Computed values

monoclinic wolframite-type CuWO4 (space group P2/c) was studied in PBEsol (remark: not the ground state), where its a-axis lattice constant equals 4.625 Å, its ρ equals 8.063 g/cm^3, its ⟨d_NN⟩ equals 1.866 Å and its cell angle beta (conventional cell) equals 93.73 °. Experimentally, CuWO4 (P-1) has a density of 7.5 g/cm³ (298 K).